## hexagonal MnNb₃Te₆ (space group P6₃22)
r2SCAN+rVV10 results
3d orbital population per Mn atom (occupied states): 5.5
DOS-weighted average of E − EF over occupied Mn 3d states: -3.53 eV
4d orbital population per Nb atom (occupied states): 4.4
DOS-weighted average of E − EF over occupied Nb 4d states: -2.26 eV
5s orbital population per Te atom (occupied states): 1.7
DOS-weighted average of E − EF over occupied Te 5s states: -11.58 eV

## CsK2Ho(PO4)2 (space group P-3m1)
r²SCAN results
5p orbital population per Cs atom (occupied states): 5.9
centroid of the occupied Cs 5p PDOS (E_VBM = 0): -6.29 eV
3p orbital population per K atom (occupied states): 6.0
centroid of the occupied K 3p PDOS (E_VBM = 0): -11.82 eV
5d orbital population per Ho atom (occupied states): 1.3
centroid of the occupied Ho 5d PDOS (E_VBM = 0): -3.74 eV

## orthorhombic SrPd₅Ge₃ (space group Cmcm)
r²SCAN results
4d orbital population per Pd atom (occupied states): 9.3
DOS-weighted average of E − EF over occupied Pd 4d states: -3.38 eV
4s orbital population per Ge atom (occupied states): 1.5
DOS-weighted average of E − EF over occupied Ge 4s states: -9.00 eV
4p orbital population per Ge atom (occupied states): 2.9
DOS-weighted average of E − EF over occupied Ge 4p states: -3.50 eV

## cubic Rh₂CuAl (space group Fm-3m)
r²SCAN results
4d orbital population per Rh atom (occupied states): 8.5
DOS-weighted average of E − EF over occupied Rh 4d states: -2.41 eV
3d orbital population per Cu atom (occupied states): 9.7
DOS-weighted average of E − EF over occupied Cu 3d states: -2.43 eV
3p orbital population per Al atom (occupied states): 2.1
DOS-weighted average of E − EF over occupied Al 3p states: -3.67 eV

## TcH3C2O2Cl2 (space group P-1)
r2SCAN+rVV10 results
4d orbital population per Tc atom (occupied states): 5.3
centroid of the occupied Tc 4d PDOS (E_VBM = 0): -3.02 eV
1s orbital population per H atom (occupied states): 0.6
centroid of the occupied H 1s PDOS (E_VBM = 0): -4.80 eV
2p orbital population per C atom (occupied states): 2.4
centroid of the occupied C 2p PDOS (E_VBM = 0): -5.19 eV

## cubic LaRhZn₄ (space group F-43m)
r²SCAN results
3d orbital population per Zn atom (occupied states): 9.9
centroid of the occupied Zn 3d PDOS (E_VBM = 0): -7.91 eV

## hexagonal TiTaGeC (space group P-6m2)
r²SCAN results
4p orbital population per Ge atom (occupied states): 2.8
DOS-weighted average of E − EF over occupied Ge 4p states: -3.61 eV
2p orbital population per C atom (occupied states): 3.3
DOS-weighted average of E − EF over occupied C 2p states: -4.53 eV

## C12H9ClN2S (space group P-1)
r2SCAN+rVV10 results
3p orbital population per S atom (occupied states): 3.8
centroid of the occupied S 3p PDOS (E_VBM = 0): -4.15 eV
3p orbital population per Cl atom (occupied states): 5.1
centroid of the occupied Cl 3p PDOS (E_VBM = 0): -3.85 eV